Simulation summary

At the optB88-vdW//rev-vdW-DF2 level, the reaction Ru(Cp)* → Ru(cyclo[CCHCHCHCH])* + H* on Ru(0001) precovered with 3.9 N per nm² (in-plane cell area 1.02 nm²) (remark: the same calculation in rev-vdW-DF2 missed its lab check on clean surfaces' barriers; the layer rearranges into a higher form than its reference, and a lower one may exist; the search may have missed a lower arrangement of the layer; it binds differently on the clean surface) shows a ΔΔE_TS (covered − clean, each vs. gas phase) of 0.19 eV.

According to DFT (r2SCAN), an O atom (bonded to 4 In at 2.07 to 2.32 Å) in amorphous In-Ga-Zn oxide (In:Ga:Zn = 4:1:1) (defect-free, quenched sample 3) (remark: such values missed their lab check; a learned potential made the glass) has a ¹⁷O NMR quadrupolar coupling parameter C_Q of -2.69 MHz and a η (EFG) of 0.39.

At the harmonic transition-state theory on optB88-vdW//rev-vdW-DF2 level, the reaction Al(C2H5)2(acac)* → Al(C2H5)(acac)* + C2H5* on Al/Ir-terminated IrAl(110) (acac: acetylacetonate) (remark: the same calculation in rev-vdW-DF2 missed its lab check on barriers) shows a log10 of the reverse rate coefficient in s⁻¹ per surface site at 300 °C, for unit coverages of the reacting species of 1.8 and a log10 of the reaction probability per gas-surface collision at 300 °C of 0.0.

According to LAK on r²SCAN geometries, an O atom (bonded to 1 In, 1 Ga and 1 Zn; 3.25 Å from the defect) at an O vacancy (charge 0; the missing O was bonded to 1 Ga and 2 Zn; nearest metals Zn at 1.7 Å, Ga at 1.9 Å, Zn at 2.5 Å, Zn at 3.3 Å and Ga at 3.8 Å) in a-InGaZnO4 (low density, 5.53 g/cc) (remark: such values missed their lab check; a learned potential made the glass; it may ionize in a larger cell) has a ¹⁷O NMR quadrupolar coupling parameter C_Q of 3.55 MHz.

At the RPBE on rescaled r²SCAN geometries level, a freestanding 0.61-nm-thick (110)-oriented thin film of cubic NiAl in Pm-3m (slab of 3 atomic layers, ordered H adlayer (8.6 atoms/nm²) on the top surface, 300 K, transport along [001]) (remark: not checked against measurements) shows a conductance per unit width in the ballistic limit of 7.35 G₀/nm, a ballistic electrical conductance divided by cross-section area of 0.921 ×10¹⁵ S/m², a ratio of ballistic conductance per cross-sectional area to that of the bulk of 0.954, a conductivity relative to bulk at the same constant relaxation time of 0.683 and a G_bal/G_bal,clean along the same crystal direction of 0.796.

At the DFT (r2SCAN) level, cubic TiN in Fm-3m ([100] tensile test under a steady hydrostatic tensile preload of 2 GPa, otherwise free to deform, stress and strain zeroed after preloading) (remark: past the first instability in r2SCAN) shows a H(ε = 10%) − H(ε = 0) in tension of 111.4 meV/atom, a H(ε = 12.5%) − H(ε = 0) in tension of 157.1 meV/atom, a H(ε = 15%) − H(ε = 0) in tension of 203.7 meV/atom and a H(ε = 17.5%) − H(ε = 0) in tension of 249.4 meV/atom.

According to PW6B95-D3(BJ)//ωB97X-D3(BJ), the gas-phase oxidative addition RhCl(CO) + N2H4 → Rh(NH2)2Cl(CO) (remark: the same calculation in ωB97M-V missed its lab check on transition metals' reaction enthalpies) has an enthalpy change from reactants to products at 298 K of -164.9 kJ mol⁻¹.

According to rev-vdW-DF2//r²SCAN+rVV10, the reaction HCl(g) → Cl(surface) + 1/2 H2(g) on Mo(110)-(2×1)-O (0.5 ML, threefold hollow sites) after adsorption of 7.2 Cl atoms/nm² (surface area of 1.12 nm² per cell) (remark: r2SCAN+rVV10 missed its lab check; a rebuilt layer, which a real surface needn't reach) has a mean reaction energy between zero coverage and this coverage of -1.07 eV.